Calculations on gaseous IrI(CO)3 (name: tricarbonyliodoiridium) with ωB97M-V//ωB97X-D3(BJ) yield a 2S+1 (ground state) of 1.
Calculations on gaseous MoCp(CO) (name: carbonyl(cyclopentadienyl)molybdenum) with ωB97M-V//ωB97X-D3(BJ) (remark: a ground state's spin is unsure) yield a 2S+1 (ground state) of 2.
Calculations on gaseous IrCp(C4H6) (C4H6: butadiene) with ωB97M-V//PBE0-D3(BJ) yield a ground-state 2S+1 of 1.
Calculations on gaseous IrI(CO)⁺ (cation of: carbonyliodoiridium) with ωB97M-V//ωB97X-D3(BJ) yield a 2S+1 (ground state) of 2.